First-principles data

O in bcc W (at the Σ7 (321)[-111] STGB) (1.06 solute atoms per nm²) was studied in DFT (r2SCAN) (remark: this method missed its lab check), where its segregation energy at the most stable site, relative to the most stable site in bulk W (negative = bound) equals -3.05 eV.